{"compound": "wurtzite-type AlN with boron on 25% of the cation sites, segregated to every second (0001) plane", "system": "unstrained Al36B12N48 supercell", "method": "r²SCAN", "remark": "the same calculation in r2SCAN+rVV10 missed its lab check", "optical permittivity perpendicular to c": 4.41, "optical permittivity along c": 4.50}
{"compound": "gas-phase reaction ZnH(OtBu) → ZnH + OtBu", "method": "a collision-limit estimate on r²SCAN-D4//PBE0-D3(BJ)", "remark": "not checked against measurements", "log10 of an upper bound on the high-pressure rate constant in s⁻¹ (200 °C)": -21.4, "log10 of an upper bound on the high-pressure rate constant in s⁻¹ (300 °C)": -14.5, "log10 of an upper bound on the high-pressure rate constant in s⁻¹ (400 °C)": -9.7}
{"compound": "gas-phase reaction Ru(EtCp)(dmpd) + HF → Ru(EtCp)F + Hdmpd", "system": "dmpd: 2,4-dimethylpentadienyl", "method": "PBE0-D3(BJ)", "magnitude of the transition state's imaginary frequency [cm-1]": 426, "F-H distance in the transition state (breaking bond) [Å]": 1.087, "Ru-C distance in the transition state (breaking bond) [Å]": 3.475, "C-H distance in the transition state (forming bond) [Å]": 1.471, "Ru-F distance in the transition state (forming bond) [Å]": 2.180}
{"compound": "amorphous 4:2:3 indium-gallium-zinc oxide", "system": "O atom (bonded to 4 In; 3.02 Å from the defect) at interstitial H (charge -1; as a hydroxyl; nearest metals Zn at 2.3 Å, Zn at 2.5 Å, Zn at 2.7 Å, In at 2.7 Å and In at 2.8 Å)", "method": "r²SCAN", "remark": "such values missed their lab check; a learned potential made the glass; it may ionize in a larger cell; metals trap two of the electrons, and in HSE06 such forms are almost never as stable as charge +1", "quadrupole coupling C_Q of ¹⁷O [MHz]": 2.08, "field-gradient asymmetry η": 0.61}
{"compound": "gaseous Cu(OiPr)", "system": "name: isopropoxocopper", "method": "ωB97M-V//ωB97X-D3(BJ)", "O 2p share of the orbital emptied by vertical ionization [%]": 70, "Cu 3d share of the orbital emptied by vertical ionization [%]": 12, "C 2p share of the orbital emptied by vertical ionization [%]": 11, "root-mean-square radius of the orbital emptied by vertical ionization [Å]": 1.4}
{"compound": "wurtzite-structure AlN containing 8.33 at.% lithium and 8.33 at.% tantalum relative to total cations", "system": "σ = 0, monodomain, single SQS configuration, Al40Li4Ta4N48", "method": "PBEsol", "remark": "the same calculation in r2SCAN+rVV10 missed its lab check", "piezoelectric constant d33 [pm/V]": 16.8, "piezoelectric constant d31 [pm/V]": -5.6, "piezoelectric constant d15 [pm/V]": -2.8, "piezoelectric constant d33,f of a clamped film (along c) [pm/V]": 11.11}
{"compound": "MoCp(NH) adsorbed on Mo/N-terminated β-Mo2N(001)", "method": "r²SCAN+rVV10//rev-vdW-DF2", "remark": "the same calculation in rev-vdW-DF2 missed its lab check", "formation energy (against Mo(s), CH4(g), NH3(g) and H2(g)) [eV]": 4.24}
{"compound": "isolated neutral S–Cu atom pair", "system": "lowest state found, referenced to the free atoms", "method": "scalar-relativistic ωB97M-V", "remark": "not checked against measurements", "interaction energy (1.8 Å apart) [eV]": -2.339}
{"compound": "gaseous FeF2(CO)4", "system": "name: tetracarbonyldifluoroiron", "method": "B2GP-PLYP-D3(BJ)//ωB97X-D3(BJ)", "remark": "not checked against measurements; spin-contaminated", "anion vertical detachment energy (the anion is rearranged) [eV]": 3.75}
{"compound": "rutile germanium dioxide", "system": "Ge-site vacancy, charge -1, spin 1/2, about Cs symmetry, nucleus: Ge with 6 O at 1.85 to 1.93 Å, 2.7 Å from the atom with the most spin", "method": "HSE06", "remark": "the state is in doubt", "quadrupole coupling eQVzz/h of ⁷³Ge [MHz]": 12.5, "field-gradient asymmetry η": 0.37, "net spin on the atom (in its Voronoi cell) [electrons]": -0.001, "net s spin on the atom (in its PAW sphere) [electrons]": -0.001, "net p spin on the atom (in its PAW sphere) [electrons]": -0.001}
{"compound": "an N vacancy near the interface of Si3N4 on the polar faces of Al0.25Ga0.75N", "system": "5.3 Å into the amorphous Si3N4 from interface 2, the N face, (000-1), of Al0.25Ga0.75N against Si3N4, at a site bonded to 3 Si", "method": "HISS", "remark": "one site in one model; one charge is only metastable; includes a wider rearrangement of the stack; a lower state of another sort isn't counted; the same calculation in HSE06 missed its lab check", "transition level above valence band of Al0.25Ga0.75N (+1/0) [eV]": 5.39}
{"compound": "one N atom replacing one O atom in a-InGaZnO4 cooled at a rate of 270 K ps⁻¹", "system": "relative to half a molecule each of N2 and O2, electron chemical potential at the CBM, O site with original nearest neighbours Ga at 1.90, 2.04 Å and In at 2.12, 2.30 Å", "method": "DD-PBE0", "remark": "a learned potential made the glass; not checked against measurements, and a related check on crystals missed; a single hole may be bound too weakly; one site in one model", "formation energy (charge 0) [eV]": 4.94}
{"compound": "gaseous Mg(vinyl)2", "system": "name: divinylmagnesium", "method": "binary-encounter-Bethe (BEB) theory on Hartree-Fock orbitals with an ωB97M-V threshold", "remark": "not checked against measurements", "total electron-impact ionization cross section at 70 eV [Å²]": 13.5, "total electron-impact ionization cross section at 100 eV [Å²]": 12.7, "total electron-impact ionization cross section at 200 eV [Å²]": 9.67, "total electron-impact ionization cross section at 500 eV [Å²]": 5.50, "total electron-impact ionization cross section at 1000 eV [Å²]": 3.29}
{"compound": "(0001)-oriented β-Si3N4 with surface concentrations of 6.0 × 10¹⁴ NH2/cm² and 6.0 × 10¹⁴ NH/cm²", "system": "Al atom (in CH5AlN; bonded to N and C, and to 3 N of the surface) of the adsorbed product of the step N-AlMe2* + NH3 → N-AlMe(NH2)* + CH4 (earlier: AlMe3 monomer binds at N-H and loses Me as CH4), coverage = 0.67/nm2", "method": "HSE06 ΔSCF on r²SCAN+rVV10 geometries", "remark": "its lab check passed, but had no case like this; its calibration, in a metal, may not carry over; the product may have lower forms", "core-level Al 2p3/2 binding energy (from the vacuum level of the adsorbate-free surface, calibrated to one measured line) [eV]": 76.98}
{"compound": "interstitial hydrogen in amorphous indium gallium oxide (In:Ga = 2:1)", "system": "site-averaged, O coordinated to 3 Ga", "method": "r²SCAN", "remark": "a learned potential made the glass; not checked against measurements", "energy relative to the average O site (charge +1) [eV]": 0.31}
{"compound": "the reaction TiF4* + AlCl2* → AlCl2F* + TiF3* on Al-terminated γ-TiAl(110)", "method": "rev-vdW-DF2", "remark": "this method missed its lab check", "activation barrier from the separately adsorbed reactants [eV]": 0.55}
{"compound": "amorphous 2:3:1 indium-gallium-zinc oxide", "system": "O atom (neighbours Ga at 2.05 Å (which has 5 O), In at 2.14 Å (5 O), In at 2.16 Å (6 O), In at 2.25 Å (4 O); 5.12 Å from the defect) at an O vacancy holding one H (charge 0; as H on metal; the missing O was bonded to 1 In and 2 Ga; nearest metals In at 2.0 Å, Zn at 2.2 Å, In at 3.1 Å, Ga at 3.2 Å and Ga at 3.2 Å)", "method": "r²SCAN", "remark": "a learned potential made the glass; this form is never the stable one in HSE06", "net s spin on the atom (in its PAW sphere) [electrons]": 0.008, "net p spin on the atom (in its PAW sphere) [electrons]": 0.060}
{"compound": "Si3Ge:Te (P-4m2, [Te] = 7.5×10²⁰ cm⁻³, 2.08% of Si sites)", "system": "ordered alloy, periodic array of neutral dopants, site beside 2 Si and 2 Ge, at the undoped r2SCAN lattice, site symmetry mm2, no spin-orbit coupling", "method": "LAK on r²SCAN geometries", "remark": "the same calculation in HSE06 missed its lab check; another form is close in energy, and other methods may prefer it", "optical effective mass (undoped host with as many electrons in rigid bands) [m_e]": 0.473, "unscreened plasma energy (undoped host with as many electrons in rigid bands) [eV]": 2.10}
{"compound": "e + HfCl2(NH2)2 → NH2 + HfCl2(NH2)+ + 2e (dissociative ionization, gas phase)", "method": "ωB97M-V//ωB97X-D3(BJ)", "remark": "not checked against measurements", "thermochemical threshold energy at 0 K [eV]": 11.72}
{"compound": "CO adsorbed on the Ni(111) surface", "method": "optB88-vdW//rev-vdW-DF2", "remark": "the same calculation in rev-vdW-DF2 missed its lab check on binding energies", "harmonic free energy of adsorption at 10 Pa (200 °C) [eV]": -0.76, "harmonic free energy of adsorption at 10 Pa (300 °C) [eV]": -0.52, "harmonic free energy of adsorption at 10 Pa (400 °C) [eV]": -0.29}
{"compound": "elementary step Al(Me-amd)(CH3)* → Al(CH3)* + Me-amd* on the Al/Sc-terminated Al3Sc (111) facet", "system": "Me-amd: N,N'-dimethylacetamidinate", "method": "harmonic transition-state theory on optB88-vdW//rev-vdW-DF2", "remark": "the same calculation in rev-vdW-DF2 missed its lab check on barriers; DFT didn't follow the whole path", "log10 of the forward rate constant in s⁻¹ (200 °C)": 8.0, "log10 of the forward rate constant in s⁻¹ (300 °C)": 8.7, "log10 of the forward rate constant in s⁻¹ (400 °C)": 9.1, "log10 of the backward rate constant in s⁻¹ (300 °C, per site at unit coverages)": 9.5}
{"compound": "CH2NH adsorbate on the silicon-terminated (112) face of tetragonal-phase WSi2", "method": "RPBE//rev-vdW-DF2", "remark": "the same calculation in rev-vdW-DF2 missed its lab check", "adsorption energy (negative if bound) [eV]": -1.20, "formation energy (against CH4(g), NH3(g) and H2(g)) [eV]": 1.26}
{"compound": "tetragonal ZrO2:Y,Nb (P42/nmc, 3.12% Y and 3.12% Nb relative to all cations)", "system": "fully relaxed, single Zr30YNbO64 SQS", "method": "r²SCAN+rVV10", "mean Bader charge of Y [e]": 2.26, "mean Bader charge of Zr [e]": 2.70, "mean Bader charge of Nb [e]": 2.84, "mean Bader charge of O [e]": -1.34}
{"compound": "the aqueous cleavage of the Si-N bond of Si(OH)2F-NHSiH3 (a cluster model of silicon nitride) by water", "system": "3 further explicit waters, in pure water, associative path", "method": "ωB97M-V/SMD//B3LYP-D4", "remark": "this method missed its lab check", "Gibbs energy of the fourth transition state relative to the separated reactants (Si-N breaks, 25 °C) [kJ/mol]": 8.5, "Gibbs energy of the product complex relative to the separated reactants (25 °C) [kJ/mol]": -19.4}
{"compound": "zinc-blende aluminum phosphide", "space_group": "F-43m, no. 216", "system": "substitutional Be on the Al site, charge state -1", "method": "PBEsol", "distance from Be to P (the 4 nearest P) [Å]": 2.21, "stretching force constant between Be and P (the 4 nearest P) [eV/Å²]": 3.8}
{"compound": "gaseous Mn(MeCp)(CO)⁺", "system": "sextet, cation of: carbonyl(methylcyclopentadienyl)manganese", "method": "ωB97X-D3(BJ)", "shortest Mn-C distance (center to ligand) [Å]": 2.159, "longest Mn-C distance (center to ligand) [Å]": 2.271, "C-Mn-MeCp angle [degrees]": 179}
{"compound": "bare C54-phase TiSi2(001)", "system": "reaction [C2H6N]* + HfCl4 → Cl* + [C2H6N]HfCl3 at a full inhibitor layer of (dimethylamino)trimethylsilane (bound by SiMe3(NMe2) → SiC3H9* + C2H6N*; 1.3 per nm²), surface cell area 1.57 nm², p = 10 Pa", "method": "transition-state theory on r²SCAN+rVV10", "remark": "not checked against measurements; from a constrained structure, not a true saddle; the slab has a lower form; the top may be a constrained point on the way into the layer; with estimated vibrations", "log10 of the net rate per site in s⁻¹, ignoring competing reactions (150 °C)": -0.8, "log10 of the net rate per site in s⁻¹, ignoring competing reactions (250 °C)": 3.0, "log10 of the net rate per site in s⁻¹, ignoring competing reactions (350 °C)": 3.6}
{"compound": "MoSi2", "space_group": "I4/mmm", "system": "free-standing 1.17 nm thick (001) film, 9 atomic layers, both faces Si-terminated and cut 1.29 Å above the next Mo layer, with 9.7 H atoms/nm² adsorbed in an ordered layer on the top face, 300 K, current along [110]", "method": "RPBE on rescaled r²SCAN geometries", "remark": "not checked against measurements", "ballistic conductance per width (Fermi level shifted by -0.2 eV) [G₀/nm]": 5.33, "ballistic conductance per width (Fermi level shifted by -0.1 eV) [G₀/nm]": 5.21, "ballistic conductance per width (Fermi level shifted by +0.1 eV) [G₀/nm]": 5.65, "ballistic conductance per width (Fermi level shifted by +0.2 eV) [G₀/nm]": 5.50}
{"compound": "O adatom on free-standing monolayer SnO", "method": "dielectric-dependent range-separated hybrid r²SCAN", "most stable charge with Fermi level in mid gap [e]": 0.00, "highest stable charge [e]": 2, "lowest stable charge [e]": -2}
{"compound": "clean tungsten (110) surface", "system": "trimethoxy(propyl)silane adsorbed, in-plane cell area 1.13 nm²", "method": "transition-state theory on optB88-vdW//r²SCAN+rVV10", "remark": "not checked against measurements; the adsorbed molecule has a nearly broken bond", "Arrhenius activation energy of molecular desorption (250 °C) [eV]": 1.95, "log10 of the rate constant of molecular desorption in s⁻¹ (150 °C)": -1.5, "log10 of the rate constant of molecular desorption in s⁻¹ (250 °C)": 3.0, "log10 of the rate constant of molecular desorption in s⁻¹ (350 °C)": 6.0, "log10 of the rate constant of molecular desorption in s⁻¹ (450 °C)": 8.1}
{"compound": "indium gallium oxide (amorphous, 3 In per 1 Ga)", "system": "In atom (bonded to 6 O; to 5 O without the defect; 2.64 Å from the defect) at an O vacancy (charge +2; the missing O was bonded to 3 In; nearest metals In at 2.3 Å, In at 2.5 Å, In at 2.6 Å, In at 2.6 Å and Ga at 3.5 Å)", "method": "HSE06 on r²SCAN geometries", "remark": "such values missed their lab check, which had only other elements; a learned potential made the glass", "quadrupole coupling C_Q of ¹¹⁵In [MHz]": 120}
{"compound": "amorphous 3:1:2 indium-gallium-zinc oxide", "system": "O atom (neighbours Ga at 1.88 Å (which has 4 O), Zn at 1.94 Å (4 O), In at 2.13 Å (5 O), In at 2.39 Å (6 O)), defect-free quenched configuration #5", "method": "HSE06 ΔSCF on r²SCAN geometries", "remark": "not checked against measurements; a learned potential made the glass", "core-level O 1s binding-energy shift (relative to its element's mean in the defect-free film) [eV]": 0.19}